At the rigid-ion Morse (force field) level, tetragonal Zn₂SiO₄ [I-42m] (+0.5% uniaxial strain along [001]) shows an E(ε) − E(0) of 0.029 meV atom⁻¹ and an axial stress under uniaxial loading (tensile positive) of 0.152 GPa.
According to PET-OMAD-S (machine-learned potential), tetragonal BaSb₂O₆ [P4/mmm] (+1% biaxial strain in the (001) plane) has an E(ε) − E(0) of 2.672 meV atom⁻¹ and an average in-plane stress (tensile positive) of 2.940 GPa.
According to r2SCAN, monoclinic ZnN₆ [C2] (-2.4% biaxial strain in the (001) plane, other dimensions held) has an E(ε) − E(0) of 2.959 meV atom⁻¹ and an average in-plane stress (tensile positive) of -1.494 GPa.
At the PET-OMat-S (machine-learned potential) level, Ir5RhSi4 [C2/m] (+3.6% biaxial strain in the (001) plane, other dimensions held) shows an E(ε) − E(0) of 61.44 meV atom⁻¹ and an average in-plane stress (tensile positive) of 17.35 GPa.
According to SevenNet-0+D3(BJ) (machine-learned potential), O1-NiO₂ [P-3m1] (+1.6% uniaxial strain along [1-100]) has an E(ε) − E(0) of 1.727 meV atom⁻¹ and an axial stress under uniaxial loading (tensile positive) of 3.631 GPa.
At the BEEF-vdW level, tetragonal BaMgZrSe₄ [P4/nbm] (+2.4% biaxial strain in the (001) plane) shows an E(ε) − E(0) of 4.930 meV atom⁻¹ and an average in-plane stress (tensile positive) of 0.962 GPa.
At the PBEsol+D3 level, orthorhombic Na₂InGaH₄ [Amm2] (+1.6% uniaxial strain along [001]) shows an E(ε) − E(0) of 0.444 meV atom⁻¹ and an axial stress under uniaxial loading (tensile positive) of 0.563 GPa.
At the PBEsol level, orthorhombic InTaO₄ [Cmmm] (+4.5% shear strain between [010] and [100]) shows an E(ε) − E(0) of 2.077 meV atom⁻¹ and a shearing stress of 1.216 GPa.